According to DFT (r2SCAN), a magnesium-on-hafnium substitution in monoclinic HfO2 (q = -2) has a displacement of Mg from the lattice site of 0.10 Å.
According to HSE06 (partly with r²SCAN force constants) + T-matrix and Boltzmann transport, Ta on Si's site in diamond cubic Si [Fd-3m] (charge -1, 2 unpaired electrons, no free-carrier scattering, 1e20 defects/cm³) (remark: the same calculation in r2SCAN missed its lab check on dopants that give free carriers; leaves out scattering by the defect's spin or reorientation; from a small supercell, whose images affect the defect strongly) has a mean phonon-defect scattering rate (1 THz) of 1.5 ns⁻¹, a mean phonon-defect scattering rate (1.5 THz) of 23 ns⁻¹, a mean phonon-defect scattering rate (2 THz) of 820 ns⁻¹, a mean phonon-defect scattering rate (3 THz) of 77 ns⁻¹, a mean phonon-defect scattering rate (4 THz) of 190 ns⁻¹ and a mean phonon-defect scattering rate (6 THz) of 130 ns⁻¹.
At the HISS level, a palladium-on-silicon substitution in low quartz (SiO2) (spin-polarized, total moment 0 μB at charge state -2 and 1 μB at charge state -3) (remark: a lower electronic state was found; an unsure charge correction; a lower state was found; such values missed their lab check) shows a relaxation energy (charge -2, from the geometry of charge -3) of 1.88 eV and a relaxation energy (charge -3, from the geometry of charge -2) of 1.84 eV.
At the r²SCAN-D4//ωB97X-D3(BJ) level, gaseous AlF3(thf) (name: trifluoro(tetrahydrofuran)aluminium) (remark: not checked against measurements) shows a vertical ionization energy of 11.07 eV, an adiabatic ionization energy (the cation is in loosely held pieces) of 10.31 eV, an adiabatic electron affinity (the anion is rearranged) of 1.37 eV and an anion vertical detachment energy (the anion is rearranged) of 4.08 eV.
According to LAK on r²SCAN geometries, an O atom (neighbours Ga at 1.88 Å (which has 3 O), Ga at 1.97 Å (5 O), Ga at 2.03 Å (4 O); 2.02 Å from the defect) at an O vacancy holding one H (charge 0; as H on metal; the missing O was bonded to 3 Ga; nearest metals Ga at 1.8 Å, Ga at 1.8 Å, Ga at 1.9 Å, Ga at 3.1 Å and Ga at 3.7 Å) in amorphous Ga2O3 (remark: a learned potential made the glass; this form is never the stable one in HSE06) has a net s spin on the atom (in its PAW sphere) of 0.006 electrons and a net p spin on the atom (in its PAW sphere) of 0.044 electrons.
At the DFT (r2SCAN) level, a complex of an oxygen monovacancy and an oxygen monovacancy in alpha-Al2O3 [No. 167] (q = 0) (remark: the vacancy's electrons may be shared out unevenly) shows a Bader charge of O (mean over 2 atoms 3.4 Å from the defect's centre) of -1.68 e, a Bader charge of O (mean over 2 atoms 3.8 Å from the defect's centre) of -1.70 e and a Bader charge of O (mean over 2 atoms 5.0 Å from the defect's centre) of -1.67 e.
According to HSE06 on r²SCAN geometries, an O atom (bonded to 3 In and 1 Zn; 3.04 Å from the defect) at an O vacancy holding two H (charge 0; as two H on metals; the missing O was bonded to 2 In and 1 Zn; nearest metals In at 2.0 Å, In at 2.4 Å, Zn at 3.2 Å, Ga at 3.3 Å and Ga at 3.6 Å) in amorphous InGaZnO4 (remark: such values missed their lab check; a learned potential made the glass) has a quadrupole coupling C_Q of ¹⁷O of -1.37 MHz.
At the HSE06 on r²SCAN geometries level, a Zn atom (bonded to 4 O; 2.40 Å from the defect) at interstitial H (charge -1; as H on metal; nearest metals In at 2.0 Å, In at 2.1 Å, Zn at 2.4 Å, Zn at 2.6 Å and Zn at 2.7 Å) in amorphous In-Zn mixed oxide with a molar In-to-Zn ratio of 1:3 (remark: such values missed their lab check; a learned potential made the glass; usually not the lowest form at this charge) shows a quadrupole coupling C_Q of ⁶⁷Zn of -26.3 MHz.
According to r²SCAN+rVV10, tetragonal (P42/nmc) HfO2 with Si on 6.25% of the cation sites (clamped to the polar phase's (001) plane at 0% biaxial strain, in its own lowest orientation, one quasi-random Hf30Si2O64 cell) (remark: the tetragonal cell is distorted, and is tetragonal only on average) has an effective coordination number of Si of 4.0, a mean bond length of Si of 1.665 Å, an effective coordination number of Hf of 6.3, a mean bond length of Hf of 2.117 Å, an effective coordination number of O of 2.9 and a mean bond length of O of 2.061 Å.
At the r²SCAN+rVV10//rev-vdW-DF2 level, the elementary step *CH3CHC → *CH2CHC + *H on the Ni/Si-terminated (010) facet of NiSi in the cell setting with b < a < c (remark: the same calculation in rev-vdW-DF2 missed its lab check) shows an activation barrier from the adsorbed reactant of 0.90 eV.
According to LAK on r²SCAN geometries, an O atom (bonded to 3 In; to 4 In without the defect; 2.15 Å from the defect) at interstitial H (charge -1; as a hydroxyl; nearest metals In at 2.7 Å, In at 2.9 Å, In at 2.9 Å, In at 3.0 Å and In at 3.2 Å) in amorphous In2O3 (remark: such values missed their lab check; a learned potential made the glass; the structure isn't a minimum in HSE06; it may ionize in a larger cell; metals trap two of the electrons, and in HSE06 such forms are almost never as stable as charge +1; includes a lasting rearrangement of the glass) has a quadrupole coupling C_Q of ¹⁷O of 3.63 MHz.
According to r²SCAN+rVV10, the reaction InCp → In* + C5H5* (InCp = (cyclopentadienyl)indium) on clean (110) surface of molybdenum (simulation cell cross-section 1.12 nm²) has a In-C distance at the transition state (a bond that the reaction breaks, shortest of 5) of 2.79 Å, a In-C distance at the transition state (a bond that the reaction breaks, longest of 5) of 4.55 Å, a lower bound on the transition state's imaginary frequency of 46 cm-1 and a zero-point correction to the transition-state energy (relative to the separated reactants) of -0.09 eV.
At the r²SCAN on r²SCAN+rVV10 geometries level, Br-doped 2H-MoSe2 (P63/mmc, 6.25% of Se sites substituted, 2.0×10²¹ cm⁻³) (non-SOC calculation, bulk layered phase, ordered array of charge-neutral dopants, undoped lattice constants from r2SCAN+rVV10) (remark: the same calculation in HSE06 missed its lab check) shows a calculated change in the band gap (undoped host with as many electrons in jellium) of -0.010 eV.
At the hybrid DFT (HSE06) level, a Si dangling bond (backed by three C) with added H near the interface of nitrided SiO2 on the polar faces of 4H-SiC (0.7 Å into the 4H-SiC from interface 1, the Si face, (0001), of 4H-SiC against nitrided SiO2) (remark: one site in one model; shallow levels aren't counted; a lower structure may be missing) shows a stable charge across the gap of 4H-SiC of 0.00 e.
According to optB88-vdW//rev-vdW-DF2, Al/Ir-terminated IrAl(110): Al(Me-amd)Cl2* -> AlCl2* + Me-amd* (Me-amd: N,N'-dimethylacetamidinate) (remark: this method puts whole depositions too far uphill) has a reaction energy (each species adsorbed separately) of 0.26 eV.
At the r²SCAN+rVV10 level, a surface Si atom (bonded to H, 3 Co and 3 Si, and to Si of the adsorbate; 0.1 Å below the adsorbate-free surface's top heavy atom) beside reacted Si2H6 (split into SiH3 (on Co) and SiH3 (on Co and Si)) on bare CoSi2(111) slab whose topmost trilayer is Si–Co–Si (adsorption density 0.91 nm⁻²) (remark: other products may be lower) shows a bond length Si-H of 1.65 Å, a shortest bond length Si-Co of 2.25 Å, a longest bond length Si-Co of 2.29 Å, a shortest bond length Si-Si of 2.56 Å, a longest bond length Si-Si of 2.61 Å and a bond length Si-Si (to the adsorbate) of 2.47 Å.